Calculated properties

We ran r²SCAN ΔSCF on an In atom (with a share of the trapped electrons; neighbours O at 2.17, 2.18, 2.20 and 2.26 Å; H at 2.12 Å; nearest metal In at 2.69 Å; 1.79 Å from the defect) at an O vacancy holding one H (charge -1; as H on metal; the missing O was bonded to 4 In; nearest metals In at 1.8 Å, In at 2.1 Å, In at 2.5 Å, In at 2.5 Å and Ga at 3.4 Å) in amorphous In-Ga-Zn-O (In:Ga:Zn = 4:1:1) (remark: not checked against measurements; a learned potential made the glass; it may ionize in a larger cell; metals trap two of the electrons, and in HSE06 such forms are almost never as stable as charge +1; without the cell's charged background, about 0.2 eV higher per unit of positive charge) and found that its In 3d XPS binding energy shift vs. the mean over In atoms in the defect-free film is -0.04 eV.
We ran r²SCAN ΔSCF on an In atom (with a share of the trapped electrons; neighbours O at 2.07, 2.19, 2.25 and 2.28 Å; nearest metal Ga at 2.68 Å; 1.69 Å from the defect) at an O vacancy (charge 0; the missing O was bonded to 2 In and 2 Ga; nearest metals In at 1.7 Å, Ga at 1.7 Å, In at 2.1 Å, Ga at 2.9 Å and Ga at 3.6 Å) in In-Ga-O in the amorphous phase (In:Ga at. ratio 2:1) (remark: not checked against measurements; a learned potential made the glass; includes a lasting rearrangement of the glass) and found that its In 3d XPS binding energy shift vs. the mean over In atoms in the defect-free film is -0.13 eV.
When an In atom (neighbours O at 2.09, 2.10, 2.15, 2.15 and 2.20 Å; nearest metal Zn at 2.99 Å; 2.35 Å from the defect) at an O vacancy (charge +2; the missing O was bonded to 4 In; nearest metals In at 2.2 Å, In at 2.3 Å, In at 2.4 Å, In at 2.8 Å and Zn at 3.2 Å) in amorphous In-Zn oxide (In:Zn = 1:1) is calculated with HSE06 ΔSCF on r²SCAN geometries (remark: not checked against measurements; a learned potential made the glass; without the cell's charged background, about 0.2 eV higher per unit of positive charge), the In 3d XPS binding energy shift vs. the mean over In atoms in the defect-free film is 0.34 eV.
When an In atom (with a share of the trapped electrons; neighbours O at 2.20, 2.28 and 2.45 Å; H at 2.43 Å; nearest metal Zn at 3.08 Å; 1.79 Å from the defect) at an O vacancy holding one H (charge -1; as H on metal; the missing O was bonded to 2 In, 1 Ga and 1 Zn; nearest metals In at 1.8 Å, In at 2.2 Å, Ga at 2.4 Å, Zn at 2.8 Å and Zn at 3.4 Å) in amorphous In-Ga-Zn-O (In:Ga:Zn = 2:1:3) is calculated with LAK ΔSCF on r²SCAN geometries (remark: not checked against measurements; a learned potential made the glass; it may ionize in a larger cell; metals trap two of the electrons, and in HSE06 such forms are almost never as stable as charge +1; includes a lasting rearrangement of the glass; without the cell's charged background, about 0.2 eV higher per unit of positive charge), the In 3d XPS binding energy shift vs. the mean over In atoms in the defect-free film is -0.45 eV.
We ran r²SCAN ΔSCF on the metal atom (of those within 4 Å) whose 1s level changes most at an O vacancy (charge +2) in amorphous InGaZnO4 (remark: not checked against measurements; a learned potential made the glass; without the cell's charged background, about 0.2 eV higher per unit of positive charge; some sites include a lasting rearrangement of the glass) and found that its site-averaged In 3d CLS in 4-fold oxygen coordination (9 sites, site BE minus mean In BE in the defect-free film) is 0.52 eV, its site-averaged In 3d CLS in 5-fold oxygen coordination (15 sites, site BE minus mean In BE in the defect-free film) is 0.34 eV, its mean Zn 2p core-level binding-energy shift over 36 Zn sites (relative to the Zn mean in the defect-free film) is 0.50 eV, its Zn 2p XPS binding-energy shift from the element's average in the defect-free film (lowest of 36 sites occupied by Zn) is -0.75 eV, its ΔBE(Zn 2p) relative to the Zn mean in the defect-free film (max of 36 Zn sites) is 1.21 eV and its site-averaged Zn 2p CLS in 3-fold oxygen coordination (13 sites, site BE minus mean Zn BE in the defect-free film) is 0.78 eV.
We ran HSE06 ΔSCF on r²SCAN geometries on an In atom (with a share of the trapped electrons; neighbours O at 2.12, 2.19, 2.21, 2.27 and 2.34 Å; nearest metal In at 2.93 Å; 2.08 Å from the defect) at an O vacancy (charge 0; the missing O was bonded to 3 In and 1 Zn; nearest metals In at 2.0 Å, In at 2.1 Å, Zn at 2.5 Å, In at 2.7 Å and Zn at 2.9 Å) in amorphous In-Ga-Zn-O (In:Ga:Zn = 3:1:1) (remark: not checked against measurements; a learned potential made the glass; it may ionize in a larger cell) and found that its In 3d XPS binding energy shift vs. the mean over In atoms in the defect-free film is -0.58 eV.
When an In atom (with a share of the trapped electrons; neighbours O at 2.13, 2.27, 2.31, 2.34 and 2.49 Å; nearest metal Zn at 2.78 Å; 1.79 Å from the defect) at an O vacancy with one H 2.3 Å away (charge -1; as H on metal; the missing O was bonded to 1 In and 2 Zn; the metals nearest to the vacant site are Zn at 1.5 Å, Zn at 1.6 Å, In at 1.8 Å, In at 3.0 Å and In at 3.7 Å) in amorphous In-Zn oxide (In:Zn = 5:1) is calculated with HSE06 ΔSCF on r²SCAN geometries (remark: not checked against measurements; a learned potential made the glass; it may ionize in a larger cell; metals trap two of the electrons, and in HSE06 such forms are almost never as stable as charge +1; without the cell's charged background, about 0.2 eV higher per unit of positive charge), the In 3d XPS binding energy shift vs. the mean over In atoms in the defect-free film is -0.38 eV.
We ran r²SCAN ΔSCF on an In atom (neighbours O at 2.13, 2.15, 2.19 and 2.20 Å; H at 1.74 Å; nearest metal Zn at 3.15 Å; 1.74 Å from the defect) at an O vacancy holding two H (charge 0; as two H on metals; the missing O was bonded to 1 In and 2 Zn; nearest metals Zn at 2.0 Å, In at 2.1 Å, Zn at 2.3 Å, In at 3.4 Å and In at 3.4 Å) in In-Zn-O in the amorphous phase (In:Zn at. ratio 2:1) (remark: not checked against measurements; a learned potential made the glass) and found that its In 3d XPS binding energy shift vs. the mean over In atoms in the defect-free film is 0.02 eV.
We ran HSE06 ΔSCF on r²SCAN geometries on an In atom (with a share of the trapped electrons; neighbours O at 2.06, 2.18 and 2.23 Å; nearest metal Zn at 2.64 Å; 1.6 Å from the defect) at an O vacancy with one H 4.2 Å away (charge -1; as H on metal; the missing O was bonded to 2 In and 2 Zn; the metals nearest to the vacant site are In at 1.6 Å, Zn at 2.0 Å, Zn at 2.5 Å, In at 3.1 Å and Zn at 3.3 Å) in In-Zn-O in the amorphous phase (In:Zn at. ratio 1:2) (remark: not checked against measurements; a learned potential made the glass; it may ionize in a larger cell; metals trap two of the electrons, and in HSE06 such forms are almost never as stable as charge +1; without the cell's charged background, about 0.2 eV higher per unit of positive charge) and found that its In 3d XPS binding energy shift vs. the mean over In atoms in the defect-free film is -0.50 eV.
We ran PBEsol ΔSCF on r²SCAN geometries on the N_O–Hf_In complex in bixbyite In2O3 (charge 0, on the In site with 6 O at 2.13 to 2.23 Å, atom: In with 1 N at 2.13 Å and 5 O at 2.17 to 2.27 Å, 2.1 Å from the defect) (remark: such values missed their lab check, which had only other elements) and found that its ΔEB(In 3d) relative to the same site in the perfect lattice is -0.27 eV and its In 3d core-level binding energy shift relative to the average over In sites in the perfect crystal is -0.26 eV.
When an In atom (neighbours O at 2.03, 2.03 and 2.10 Å; H at 1.73 Å; nearest metal Zn at 3.25 Å; 1.73 Å from the defect) at an O vacancy holding one H (charge +1; as H on metal; the missing O was bonded to 2 In and 2 Zn; nearest metals Zn at 2.0 Å, In at 2.1 Å, In at 2.1 Å, Ga at 3.7 Å and Ga at 3.7 Å) in amorphous In-Ga-Zn-O (In:Ga:Zn = 5:1:6) is calculated with HSE06 ΔSCF on r²SCAN geometries (remark: not checked against measurements; a learned potential made the glass; includes a lasting rearrangement of the glass; without the cell's charged background, about 0.2 eV higher per unit of positive charge), the In 3d XPS binding energy shift vs. the mean over In atoms in the defect-free film is 0.01 eV.